Computed values

Q: What does optB88-vdW on rev-vdW-DF2 geometries give for an ordered monolayer of the phosphonic acid C6H7O3P (R-PO(OH)2 → RPO3* + H2, R = phenyl) on Ta(110) (clean surface) (remark: this kind of calculation missed its lab check)?
A: The SAM packing density with the lowest energy per adsorbate (3.72 vs 4.35 vs 5.21) is 3.72 molecules/nm².

Task: estimate the optB88-vdW on rev-vdW-DF2 geometries result for an ordered monolayer of the amine C12H27N (R-NH2 → RNH2*, R = dodecyl) on clean β-Ga2O3 (010) surface (remark: this kind of calculation missed its lab check; at one density or more, includes a rearrangement of the surface).
Answer: SAM packing density with the lowest energy per adsorbate (1.46 vs 2.91 vs 4.37) 1.46 molecules/nm²

Q: What does r²SCAN+rVV10 on rev-vdW-DF2 geometries give for an ordered monolayer of the thiol C6H6S (R-SH → RS* + ½ H2, R = phenyl) on bare Ni(111) (remark: this kind of calculation missed its lab check; at one density or more, a ring has leant over, and binds through its carbons)?
A: The SAM packing density with the lowest energy per adsorbate (3.21 vs 3.85 vs 4.81) is 3.21 molecules/nm².

Task: estimate the rev-vdW-DF2 result for an ordered monolayer of the sulfonic acid C10H5F17O3S (R-SO3H → RSO3* + H*, R = 1H,1H,2H,2H-perfluorodecyl, H* on a surface anion) on pristine GaN(10-10) (remark: this kind of calculation missed its lab check).
Answer: SAM packing density with the lowest energy per adsorbate (2.03 vs 2.43 vs 3.04) 3.04 molecules/nm²

Task: estimate the r²SCAN+rVV10 on rev-vdW-DF2 geometries result for an ordered monolayer of the phosphonic acid C6H7O3P (R-PO(OH)2 → RPO3H* + ½ H2, R = phenyl) on Rh(111) (clean surface) (remark: this kind of calculation missed its lab check).
Answer: SAM packing density with the lowest energy per adsorbate (3.22 vs 4.02 vs 4.6) 4.02 molecules/nm²

Task: estimate the optB88-vdW on rev-vdW-DF2 geometries result for an ordered monolayer of C6H6O (R-OH → RO* + H*, R = phenyl, H* on a surface anion) on bare rutile GeO2(110) (remark: this kind of calculation missed its lab check; sensitive to the slab's thickness; at one density or more, protons moved, so the layer isn't quite the equation's product).
Answer: SAM packing density with the lowest energy per adsorbate (2.8 vs 3.74 vs 4.2) 2.80 molecules/nm²

Q: What does BEEF-vdW on rev-vdW-DF2 geometries give for an ordered monolayer of the sulfonic acid C4H10O3S (R-SO3H → RSO3* + ½ H2, R = butyl) on bare Ir(111) (remark: this kind of calculation missed its lab check)?
A: The SAM packing density with the lowest energy per adsorbate (3.93 vs 4.49 vs 5.24) is 3.93 molecules/nm².

Q: What does rev-vdW-DF2 give for an ordered monolayer of the alcohol C8H18O (R-OH → RO* + H*, R = octyl, H* on a surface anion) on bare wurtzite ZnO(10-10) (remark: this kind of calculation missed its lab check; at one density or more, protons moved, so the layer isn't quite the equation's product)?
A: The SAM packing density with the lowest energy per adsorbate (2.98 vs 3.98 vs 4.47) is 3.98 molecules/nm².

Task: estimate the BEEF-vdW on rev-vdW-DF2 geometries result for an ordered monolayer of the carboxylic acid C3H6O2 (R-COOH → RCOO* + ½ H2, R = ethyl) on Pt(111) (clean surface) (remark: this kind of calculation missed its lab check).
Answer: SAM packing density with the lowest energy per adsorbate (3.75 vs 4.28 vs 5) 4.28 molecules/nm²

Task: estimate the BEEF-vdW on rev-vdW-DF2 geometries result for an ordered monolayer of the alcohol C8H18O (R-OH → RO* + H*, R = octyl, H* on a surface anion) on pristine anatase TiO2(101) (remark: this kind of calculation missed its lab check; at one density or more, protons moved, so the layer isn't quite the equation's product).
Answer: SAM packing density with the lowest energy per adsorbate (2.58 vs 3.45 vs 5.17) 3.45 molecules/nm²

Q: What does optB88-vdW on rev-vdW-DF2 geometries give for an ordered monolayer of the phosphonic acid C8H19O3P (R-PO(OH)2 → RPO3H* + ½ H2, R = octyl) on pristine TiC(100) (remark: this kind of calculation missed its lab check)?
A: The SAM packing density with the lowest energy per adsorbate (3.06 vs 3.57 vs 4.29) is 3.57 molecules/nm².

Q: What does optB88-vdW on rev-vdW-DF2 geometries give for an ordered monolayer of the carboxylic acid C12H24O3 (R-COOH → RCOO* + ½ H2, R = 11-hydroxyundecyl) on bare Au(111) (remark: this kind of calculation missed its lab check; without the herringbone reconstruction)?
A: The SAM packing density with the lowest energy per adsorbate (3.92 vs 4.58 vs 5.49) is 5.49 molecules/nm².

Task: estimate the optB88-vdW on rev-vdW-DF2 geometries result for an ordered monolayer of the carboxylic acid C13H10O2 (R-COOH → RCOO* + ½ H2, R = biphenyl-4-yl) on Mo(110) (clean surface) (remark: this kind of calculation missed its lab check; at one density or more, a carboxylate has bent over, and binds through its carbon too).
Answer: SAM packing density with the lowest energy per adsorbate (3.58 vs 4.09 vs 4.77) 3.58 molecules/nm²

Q: What does r²SCAN+rVV10 on rev-vdW-DF2 geometries give for an ordered monolayer of the sulfonic acid C10H5F17O3S (R-SO3H → RSO3* + ½ H2, R = 1H,1H,2H,2H-perfluorodecyl) on Cu(100) (clean surface) (remark: this kind of calculation missed its lab check)?
A: The SAM packing density with the lowest energy per adsorbate (2.25 vs 2.63 vs 3.16) is 2.63 molecules/nm².

Q: What does rev-vdW-DF2 give for an ordered monolayer of the amine C6H7N (R-NH2 → RNH2*, R = phenyl) on bare Ti(0001) (remark: this kind of calculation missed its lab check; r2SCAN+rVV10's magnetism here may be an artefact; at one density or more, not every molecule is bonded to the surface; at one density or more, a ring has leant over, and binds through its carbons; at one density or more, without spin, though the layer may be magnetic)?
A: The SAM packing density with the lowest energy per adsorbate (3.37 vs 3.85 vs 4.49) is 3.37 molecules/nm².

Q: What does optB88-vdW on rev-vdW-DF2 geometries give for an ordered monolayer of the phosphonic acid C8H19O3P (R-PO(OH)2 → RPO3H* + ½ H2, R = octyl) on pristine NiAl(110) (remark: this kind of calculation missed its lab check)?
A: The grafting density σ with the lower energy per molecule (tested at 3.46 and 4.33) is 4.33 molecules/nm².

Task: estimate the optB88-vdW on rev-vdW-DF2 geometries result for an ordered monolayer of the thiol C8H18S (R-SH → RS* + H*, R = octyl, H* on a surface anion) on bare tetragonal SrTiO3(001), SrO-ended (remark: this kind of calculation missed its lab check; at one density or more, protons moved, so the layer isn't quite the equation's product).
Answer: grafting density σ with the lower energy per molecule (tested at 3.3 and 4.95) 3.30 molecules/nm²

Q: What does rev-vdW-DF2 give for an ordered monolayer of the phosphonic acid C18H39O3P (R-PO(OH)2 → RPO3H* + H*, R = octadecyl, H* on a surface anion) on pristine m-ZrO2(001) (remark: this kind of calculation missed its lab check; at one density or more, includes a rearrangement of the surface; at one density or more, protons moved, so the layer isn't quite the equation's product)?
A: The grafting density σ with the lower energy per molecule (tested at 2.48 and 3.73) is 2.48 molecules/nm².

Task: estimate the rev-vdW-DF2 result for an ordered monolayer of the carboxylic acid C7HF5O2 (R-COOH → RCOO* + H*, R = pentafluorophenyl, H* on a surface anion) on pristine m-HfO2(-111) (remark: this kind of calculation missed its lab check).
Answer: grafting density σ with the lower energy per molecule (tested at 2.29 and 3.44) 2.29 molecules/nm²

Q: What does BEEF-vdW on rev-vdW-DF2 geometries give for an ordered monolayer of the carboxylic acid C13H23F3O2 (R-COOH → RCOO* + ½ H2, R = 12,12,12-trifluorododecyl) on pristine TiN(100) (remark: this kind of calculation missed its lab check)?
A: The SAM packing density with the lowest energy per adsorbate (3.2 vs 3.74 vs 4.48) is 4.48 molecules/nm².

Q: What does BEEF-vdW on rev-vdW-DF2 geometries give for an ordered monolayer of the amine C6H7N (R-NH2 → RNH2*, R = phenyl) on Re(0001) (clean surface) (remark: this kind of calculation missed its lab check; at one density or more, not every molecule is bonded to the surface; at one density or more, a ring has leant over, and binds through its carbons)?
A: The SAM packing density with the lowest energy per adsorbate (3.81 vs 4.36 vs 5.08) is 4.36 molecules/nm².